Simulation summary

When the nitrogen–vacancy centre (N_C–V_C) in C (space group No. 227) (charge +1, atom: C with 1 N at 1.48 Å and 3 C at 1.53 to 1.55 Å, 1.5 Å from the defect) is calculated with HSE06 ΔSCF on r2SCAN geometries (remark: such values missed their lab check), the C 1s core-level shift relative to the perfect crystal is 1.34 eV.
When a C atom (in C8H12Ir; bonded to H, 2 C and Ir; one of 4 alike) of the adsorbed product of the step O-H* + Ir(EtCp)(cod) → O-Ir(cod)* + EtCpH (cod = 1,5-cyclooctadiene) on (101) surface of α-cristobalite SiO2 with a single-silanol density of 4.9 nm⁻² (coverage 0.61 per nm²) is calculated with r2SCAN ΔSCF on r2SCAN+rVV10 geometries (remark: not checked against measurements; the product may have lower forms), the core-level C 1s binding-energy shift (relative to C bonded to H, 2 C and Ir in gaseous Ir(EtCp)(cod), 1.43, 1.44 and 2.23 Å from its heavy neighbours) is -0.03 eV, the initial-state part of the C 1s shift (relative to C bonded to H, 2 C and Ir in gaseous Ir(EtCp)(cod), 1.43, 1.44 and 2.23 Å from its heavy neighbours) is 0.29 eV and the final-state (screening) part of the C 1s shift (relative to C bonded to H, 2 C and Ir in gaseous Ir(EtCp)(cod), 1.43, 1.44 and 2.23 Å from its heavy neighbours) is -0.32 eV.
We ran r2SCAN ΔSCF on r2SCAN+rVV10 geometries on a C atom (bonded to 3 H and C) of intact adsorbed MeCHO on a-HfO2 (6.7 OH/nm²) (coverage 0.84 per nm²) (remark: not checked against measurements; one small patch, and a learned potential made the glass; a bond of the surface opens) and found that its core-level C 1s binding-energy shift (relative to C bonded to 3 H and C in gaseous MeCHO) is -1.90 eV, its initial-state part of the C 1s shift (relative to C bonded to 3 H and C in gaseous MeCHO) is -0.67 eV and its final-state (screening) part of the C 1s shift (relative to C bonded to 3 H and C in gaseous MeCHO) is -1.23 eV.
We ran RPBE ΔSCF on r2SCAN+rVV10 geometries on a C atom (bonded to H and 2 C, and to Ir of the surface; C-C 1.49 to 1.54 Å, C-surface Ir 2.10 Å) of intact adsorbed pyrrole on Ir(111) with a quarter monolayer of O adsorbed at fcc hollows in a (2×2) pattern (coverage 0.98 per nm²) (remark: not checked against measurements; a bond of the surface opens) and found that its core-level C 1s binding-energy shift (relative to C bonded to H and 2 C in gaseous pyrrole, after adding the adsorbate-free surface's work function) is -0.63 eV.
When a C atom (in C4H10Al; bonded to 2 H, C and Al; one of 2 alike) of reacted AlEt3 (split into C4H10AlCl (with Cl from the slab, with no bond to the surface) and C2H5 (on Si)) on Cl/Si(100)-(2×1) (1 ML, one Cl per dimer atom) (coverage 0.85 per nm²) is calculated with PBEsol ΔSCF on r2SCAN+rVV10 geometries (remark: not checked against measurements; other products may be lower), the binding-energy shift ΔEB of the C 1s level relative to C with 2 H, C and Al as neighbors in gaseous Et3Al is -1.02 eV.
We ran PBEsol ΔSCF on r2SCAN+rVV10 geometries on a C atom (bonded to 2 F, and to 2 Rh of the surface) of intact adsorbed CF2 on bare Rh(111) slab (coverage 1.01 per nm²) (remark: not checked against measurements) and found that its C 1s binding energy shift relative to C bonded to 2 F in gas-phase CF2, with the work function of the adsorbate-free surface added is -5.72 eV.
When C on O's site next to N on O's site in β-Ga2O3 (space group C2/m) (charge +3, on the O site with 3 Ga at 1.84 to 1.94 Å, atom: C with 1 N at 1.29 Å, 1 O at 1.38 Å and 1 Ga at 2.05 Å, part of the defect) is calculated with r2SCAN ΔSCF (remark: such values missed their lab check; less sure, as charge may have moved towards the hole), the C 1s core-level shift with respect to the carbon interstitial in the +4 charge state is -4.09 eV and the final-state contribution to the C 1s core-level shift relative to interstitial C in charge state +4 is -0.67 eV.
We ran PBEsol ΔSCF on r2SCAN+rVV10 geometries on a C atom (bonded to 2 H, N and C; one of 3 alike) of intact adsorbed NEt3 on bare Ru(0001) slab (coverage 0.99 per nm²) (remark: not checked against measurements) and found that its core-level C 1s binding-energy shift (relative to C bonded to 2 H, N and C in gaseous NEt3, after adding the adsorbate-free surface's work function) is -0.26 eV.
We ran HSE06 ΔSCF on r2SCAN+rVV10 geometries on a C atom (bonded to 3 H and N; C-N 1.46 Å) of intact adsorbed Zr(NMe2)4 on amorphous Si3N4 surface with 4.3 NH2 and 4.3 NH groups per nm² (coverage 0.86 per nm²) (remark: not checked against measurements; one small patch, and a learned potential made the glass; the surface is metastable, as it has a lower form; partly dissociated, with a bond stretched by over 18%; a bond of the surface opens) and found that its ΔEb(C 1s) vs. gas-phase Zr[N(CH3)2]4 (C bonded to 3 H and N) is -1.86 eV.
When a C atom (bonded to O and Mo; one of 5 alike) of intact adsorbed Mo(CO)6 on Mo(110)-(2×1) with 0.5 ML of O in threefold hollow sites (coverage 0.89 per nm²) is calculated with PBEsol ΔSCF on r2SCAN+rVV10 geometries (remark: not checked against measurements; at best metastable, as a reacted form is lower), the C 1s core-level shift (work function of the adsorbate-free surface added) with respect to C bound to O and Mo in gaseous molybdenum hexacarbonyl is -2.06 eV.
We ran r2SCAN ΔSCF on r2SCAN+rVV10 geometries on a C atom (bonded to O and Co) of intact adsorbed CoCp(CO)2 on clean CoSi2(111) with the surface stacking sequence Si/Co/Si (coverage 0.91 per nm²) (remark: not checked against measurements; partly dissociated, with a bond stretched by over 18%) and found that its XPS chemical shift of C 1s from C bonded to O and Co in gas-phase cyclopentadienylcobalt dicarbonyl, with the work function of the surface before adsorption added is -0.95 eV, its initial-state part of the C 1s shift (relative to C bonded to O and Co in gaseous CoCp(CO)2, after adding the adsorbate-free surface's work function) is 1.55 eV and its final-state (screening) part of the C 1s shift (relative to C bonded to O and Co in gaseous CoCp(CO)2, after adding the adsorbate-free surface's work function) is -2.50 eV.
We ran RPBE ΔSCF on r2SCAN+rVV10 geometries on a C atom (bonded to 3 H and C; one of 2 alike) of intact adsorbed tricarbonyl(2,3-dimethylbutadiene)ruthenium on bare W(110) slab (coverage 0.88 per nm²) (remark: not checked against measurements; at best metastable, as a reacted form is lower; a charge-transfer final state, so the main line may lie higher) and found that its core-level C 1s binding-energy shift (relative to C bonded to 3 H and C in gaseous Ru(dmbd)(CO)3, after adding the adsorbate-free surface's work function) is -1.04 eV.
We ran PBEsol ΔSCF on HSE06 geometries on a C atom (bonded to 1 O at 1.47 Å and 3 Si at 1.87 to 1.90 Å; 1.1 Å into the 4H-SiC from the interface) in a stack of SiO2 layer on the 4H-SiC(1-100) surface (remark: atoms' shifts narrowly missed their lab check; one small model of the interface) and found that its ΔBE(C 1s) vs. the 4H-SiC interior mean is 1.46 eV, its initial-state C 1s binding-energy shift, referenced to the average in the 4H-SiC interior is 1.19 eV and its C 1s final-state shift vs. the mean BE inside the 4H-SiC is 0.27 eV.
We ran PBEsol ΔSCF on r2SCAN+rVV10 geometries on a C atom (bonded to 3 H and N; one of 6 alike) of intact adsorbed SiH(NMe2)3 on amorphous Al2O3 with 7.2 OH per nm² (coverage 0.90 per nm²) (remark: not checked against measurements; one small patch, and a learned potential made the glass; the surface is metastable, as it has a lower form) and found that its ΔEB(C 1s) relative to gas-phase 3DMAS (C bound to 3 H and N) is 0.08 eV.
When a C atom (bonded to H and 2 C; one of 3 alike) of intact adsorbed pyridine on clean amorphous InGaZnO4 surface (coverage 0.86 per nm²) is calculated with r2SCAN ΔSCF on r2SCAN+rVV10 geometries (remark: not checked against measurements; one small patch, and a learned potential made the glass), the core-level C 1s binding-energy shift (relative to C bonded to H and 2 C in gaseous pyridine, 1.39 and 1.39 Å from its heavy neighbours) is 0.75 eV, the initial-state part of the C 1s shift (relative to C bonded to H and 2 C in gaseous pyridine, 1.39 and 1.39 Å from its heavy neighbours) is 1.78 eV and the final-state (screening) part of the C 1s shift (relative to C bonded to H and 2 C in gaseous pyridine, 1.39 and 1.39 Å from its heavy neighbours) is -1.03 eV.
When a C atom (bonded to 2 H, C and Ga, and to Ru of the surface) of intact adsorbed GaEt3 on bare RuAl(110) (coverage 1.00 per nm²) is calculated with r2SCAN ΔSCF on r2SCAN+rVV10 geometries (remark: not checked against measurements; partly dissociated, with a bond stretched by over 18%; at best metastable, as a reacted form is lower), the core-level C 1s binding-energy shift (relative to C bonded to 2 H, C and Ga in gaseous GaEt3, after adding the adsorbate-free surface's work function) is -1.19 eV, the initial-state part of the C 1s shift (relative to C bonded to 2 H, C and Ga in gaseous GaEt3, after adding the adsorbate-free surface's work function) is 1.32 eV and the final-state (screening) part of the C 1s shift (relative to C bonded to 2 H, C and Ga in gaseous GaEt3, after adding the adsorbate-free surface's work function) is -2.51 eV.
When a C atom (in C9H9O3Ru; bonded to O and Ru, and to Pt of the surface; one of 2 alike) of the adsorbed product of the step Ru(dmbd)(CO)3 → C9H9O3Ru* + H* (Ru(dmbd)(CO)3 dissociates at a C-H bond of one of the diene's methyls; dmbd = 2,3-dimethylbutadiene) on bare Pt(111) slab (coverage 0.94 per nm²) is calculated with RPBE ΔSCF on r2SCAN+rVV10 geometries (remark: not checked against measurements; the program warned about the relaxation's electronic state; the product may have lower forms), the C 1s XPS chemical shift vs. C bonded to O and Ru in the free Ru(dmbd)(CO)3 molecule, corrected by adding the bare surface's work function is -1.48 eV.
We ran r2SCAN ΔSCF on r2SCAN+rVV10 geometries on a C atom (in C6H16N, which has no bond to the surface; bonded to 3 H and C; one of 3 alike) of reacted NEt3 (turned into C6H16N (with H from the slab, with no bond to the surface)) on TiN(111) slab capped by a complete O plane in place of the next N plane, with one O–H bond per three capping O atoms (coverage 1.08 per nm²) (remark: not checked against measurements; an idealized termination; other products may be lower; the hole is probably overscreened in this small cell; a charge-transfer final state, so the main line may lie higher) and found that its core-level C 1s binding-energy shift (relative to C bonded to 3 H and C in gaseous NEt3, after adding the adsorbate-free surface's work function) is -0.36 eV and its final-state (screening) part of the C 1s shift (relative to C bonded to 3 H and C in gaseous NEt3, after adding the adsorbate-free surface's work function) is -1.54 eV.
When a C atom (in C4H10Al; bonded to 3 H and C; one of 2 alike) of reacted AlEt3 (split into C4H10Al (on Ge) and C2H5 (on Si)) on Si0.5Ge0.5(100)-2×1 with 1 ML of H (one on every dimer atom) (coverage 0.82 per nm²) is calculated with r2SCAN ΔSCF on r2SCAN+rVV10 geometries (remark: not checked against measurements; one random arrangement of the alloy; other products may be lower), the C 1s binding energy shift relative to C bonded to 3 H and C in gas-phase AlEt3 is -0.86 eV, the initial-state part of the C 1s shift (relative to C bonded to 3 H and C in gaseous AlEt3) is 0.51 eV and the final-state (screening) part of the C 1s shift (relative to C bonded to 3 H and C in gaseous AlEt3) is -1.37 eV.
We ran r2SCAN ΔSCF on r2SCAN+rVV10 geometries on a C atom (bonded to H and 2 C; one of 3 alike) of intact adsorbed RuCp2 on clean (10-10) surface of AlN (coverage 1.08 per nm²) (remark: not checked against measurements; partly dissociated, with a bond stretched by over 18%) and found that its core-level C 1s binding-energy shift (relative to C bonded to H, 2 C and Ru in gaseous RuCp2) is -0.45 eV, its initial-state part of the C 1s shift (relative to C bonded to H, 2 C and Ru in gaseous RuCp2) is 0.92 eV and its final-state (screening) part of the C 1s shift (relative to C bonded to H, 2 C and Ru in gaseous RuCp2) is -1.37 eV.
When a C atom (bonded to 2 O and C) of intact adsorbed CF3COOH on bare Cu(111) (coverage 1.14 per nm²) is calculated with r2SCAN ΔSCF on r2SCAN+rVV10 geometries (remark: not checked against measurements), the vacuum-referenced C 1s binding-energy shift (work function of the adsorbate-free surface added) vs. gas-phase CF3COOH (C bonded to 2 O and C) is -3.74 eV, the initial-state C 1s CLS vs C bonded to 2 O and C in CF3COOH(g), with the adsorbate-free surface work function Φ added is 0.72 eV and the final-state contribution to the C 1s core-level shift relative to C bonded to 2 O and C in gas-phase CF3COOH after adding the work function of the adsorbate-free surface is -4.46 eV.